{"compound": "clean Mo(110)", "system": "reaction MoO2Cl2 → MoO2Cl* + Cl* at a full inhibitor layer of trimethoxy(propyl)silane (bound by Si(nPr)(OMe)3 → SiC5H13O2* + CH2O* + ½ H2; 2.0 per nm²), less one molecule per cell,, at a gas pressure of 10 Pa, in a 1.54 nm² simulation cell", "method": "transition-state theory on r²SCAN+rVV10", "remark": "not checked against measurements; an unconfirmed saddle; with estimated vibrations", "Arrhenius Ea of the reaction from the adsorbed state at 400 °C [eV]": 0.32, "log₁₀ of the Arrhenius prefactor for the surface reaction starting from the adsorbed state, in s⁻¹, at 400 °C": 13.2, "decadic logarithm of the rate coefficient in s⁻¹ for reaction out of the adsorbed state at 400 °C": 10.9, "log10 of the back-reaction rate constant in s⁻¹ at 400 °C": 9.1, "log10 of the gross forward rate per site in s⁻¹ at 400 °C, not corrected for the reverse reaction": 4.2}